SevenNet-l3i5 (machine-learned potential) run on SrSb2Se4 in Fdd2, No. 43, neutral Sr vacancy defect, 28-atom cell, μ_i = μ_i(pure element) (remark: doubtful) finished: E_f = 4.0 eV
AM05 run on AgCu3 in R-3m, No. 166, (11-20) surface, d_slab = 5.3 Å finished: D(E) averaged from about 0.2 eV below to about 0.2 eV above E_F = 0.357 states/eV per atom
BLYP run on SrAgBi in R-3m, No. 166, (11-20) surface, d_slab = 5.0 Å finished: electron work function = 2.6 eV
GGA-PBEsol run on InSnTe, two-dimensional (2D) nanosheet finished: ionization energy = 4.7 eV
PET-OMat-S (machine-learned potential) run on Ti12HfIn3 in Imm2 finished: transverse acoustic velocity v_T in polycrystalline form = 2.672 km s⁻¹, Debye temperature Θ_D from the average sound velocity = 337.1 K
r²SCAN run on Sn5Ge2Si5 in P3m1, neutral Si-on-Ge antisite (site 2 of 2), 36-atom cell, from the pure elements finished: E_f = 0.1 eV
r2SCAN+SOC run on Ge5Si2 in Imma, No. 74, neutral Ge vacancy defect (site 1 of 3), in the silicon-rich limit, using a cell of 28 atoms (remark: doubtful: a label or description may not fit the structure that was computed) finished: E_f = 2.8 eV
HSE run on Sr2ZrSnO6 in C2/m, No. 12, neutral Zr-on-Sr antisite defect, 30 atoms per supercell finished: calculated largest energy gap near the Fermi level = 2.591 eV, calculated HOMO-LUMO gap = 2.528 eV